Within ωB97M-V//r2SCAN+rVV10, H2 adsorbed on methylated amorphous SiO2 (a model of SiOCH), with 2.8 Si-CH3 and 1.4 OH per nm², carrying the product of Mo(CO)6 → Mo(CO)5* + CO (1.45 nm² supercell) (remark: not checked against measurements; one patch of a glass that a learned potential made; the slab may have a lower form) is found to have a molecular E_ads, negative for exothermic adsorption of -0.09 eV.
Mo(CO)6 adsorbed on a full inhibitor layer of ethanethiol (bound by EtSH → C2H5S* + ½ H2; 5.9 per nm²), less one molecule per cell, on bare Mo(110) (1.54 nm² cell) was studied in r2SCAN+rVV10 (remark: not checked against measurements), where its molecular E_ads, negative for exothermic adsorption equals -0.35 eV.
Within r2SCAN+rVV10, butanal adsorbed on bare TiN(100) slab (1.16 nm² supercell) (remark: not checked against measurements) is found to have a molecular E_ads, negative for exothermic adsorption of -1.59 eV.
Diethyl disulfide adsorbed on pristine W(110) (1.13 nm² supercell) was studied in r2SCAN+rVV10 (remark: a lower, reacted state exists), where its molecular E_ads, negative for exothermic adsorption equals -2.51 eV.
Within r2SCAN+rVV10, Mo(CO)6 adsorbed on a full inhibitor layer of aniline (bound by aniline + OH* → C6H6N* + H2O; 4.5 per nm²) on amorphous Al2O3 with 7.2 OH/nm² (1.11 nm² supercell) (remark: not checked against measurements; one patch of a glass that a learned potential made; the slab has a lower form) is found to have a molecular E_ads, negative for exothermic adsorption of -0.35 eV.
Within optB88-vdW//r2SCAN+rVV10, RuO4 adsorbed on a full inhibitor layer of methanethiol (bound by MeSH → CH3S* + ½ H2; 6.3 per nm²), less one molecule per cell, on pristine Ru(0001) (1.57 nm² supercell) (remark: not checked against measurements; the inhibitors move aside, over an unknown barrier) is found to have a molecular E_ads, negative for exothermic adsorption of -3.15 eV.
PH3 adsorbed on amorphous Si3N4 film surface with NH2 and NH site densities of 4.3 and 4.3 nm⁻², respectively (1.16 nm² supercell) was studied in rev-vdW-DF2//r2SCAN+rVV10 (remark: not checked against measurements; one patch of a glass that a learned potential made; the slab has a lower form), where its molecular E_ads, negative for exothermic adsorption equals -0.31 eV.
Trimethylaluminium adsorbed on a full inhibitor layer of acetic acid (bound by AcOH → C2H3O2* + ½ H2; 6.7 per nm²), less one molecule per cell, on pristine Cu(111) (1.48 nm² supercell) was studied in r2SCAN+rVV10 (remark: not checked against measurements; the inhibitors move aside, over an unknown barrier), where its molecular E_ads, negative for exothermic adsorption equals -1.25 eV.